Simulation summary

At the r2SCAN+U and HSE06 level, monoclinic Ba3Co2RuO9 (Cm, #8) shows an electronic dielectric constant of 5.53, an ε_0 − ε_∞ of 13.2, a n of 2.35, a linear birefringence of 0.339, a normal-incidence reflectivity from ε_∞ of 0.163 and an electronic polarisability of 28.5 Å³ per formula unit. At the HSE06 + SOC level, free holes in tetragonal BiCuOS (P4/nmm, #129) shows a S at carrier concentration 1e+18 cm⁻³ and T = 900 K of 342 uV/K, a S at carrier concentration 1e+19 cm⁻³ and T = 900 K of 578 uV/K, a S at carrier concentration 1e+20 cm⁻³ and T = 900 K of 388 uV/K and a S at carrier concentration 1e+21 cm⁻³ and T = 900 K of 196 uV/K. At the HSE06 + SOC level, n-type conduction in monoclinic Cu2GeSe3 (Cc, #9) shows a maximum power factor per unit relaxation time (PF/τ) for Seebeck magnitudes ≥ 100 μV/K at 300 K of 0.97 ×10¹⁰ W/(m K² s) and a maximum power factor per unit relaxation time (PF/τ) for Seebeck magnitudes ≥ 100 μV/K at 600 K of 16 ×10¹⁰ W/(m K² s). At the r2SCAN meta-GGA level, ThGeSe (I4/mmm) shows a minimum Ge–Ge interatomic distance of 2.87 angstrom and a d_NN(Th–Se) of 3.04 angstrom. According to r2SCAN meta-GGA, monoclinic CuCrZrS4 (Cm, #8) has a mean force-constant self-term for Cu of 72 N/m, a mean force-constant self-term for Cr of 155 N/m, a mean force-constant self-term for Zr of 159 N/m and a mean force-constant self-term for S of 139 N/m. According to r2SCAN+rVV10, orthorhombic Ga2ThBr6 (Pnnm, #58) (remark: has imaginary modes) has a largest imaginary phonon frequency of -17 cm-1, a frequency of the highest phonon mode of 201 cm-1 and a highest zone-centre LO frequency of 201 cm-1. At the r2SCAN meta-GGA level, monoclinic Na2CdGe2S6 (Cc, #9) shows a max. EO coefficient r_ij of 1.94 pm/V, a (n³r)_max of 17.0 pm/V and a largest n³r divided by the dielectric constant along the field of 2.25 pm/V. At the r2SCAN+rVV10 level, chalcopyrite InAlAs2 (I-42d) (at 300 K) shows a third- to second-order force ratio F_3/F_2 in percent at classical thermal displacements of 17, a percentage of the inverse lifetime of heat-carrying phonons due to four-phonon collisions of 13 and a wave-like tunneling share of κ_L in percent of 1. According to r2SCAN+rVV10, hexagonal CrSeS (P6_3mc, #186) (at 600 K) has a third- to second-order force ratio F_3/F_2 in percent at classical thermal displacements of 22, a percentage of the inverse lifetime of heat-carrying phonons due to four-phonon collisions of 8 and a wave-like tunneling share of κ_L in percent of 0.00. According to r2SCAN+rVV10, monoclinic ScOI (C2/m, #12) (at 300 K) has a median v_g of heat-carrying phonons along the κ_max direction of 2.0 km/s and a τ_median of heat carriers along the axis of largest κ of 5.3 ps. According to r2SCAN + SOC, free holes in rhombohedral Li4NCl (R-3m, #166) has a S at carrier concentration 1e+18 cm⁻³ and T = 600 K of 727 uV/K, a S at carrier concentration 1e+19 cm⁻³ and T = 600 K of 528 uV/K, a S at carrier concentration 1e+20 cm⁻³ and T = 600 K of 330 uV/K and a S at carrier concentration 1e+21 cm⁻³ and T = 600 K of 136 uV/K. According to r2SCAN meta-GGA, orthorhombic Li3AuS2 (Ibam, #72) (remark: without LO-TO splitting) has a highest-frequency Γ mode without LO–TO splitting of 406 cm-1.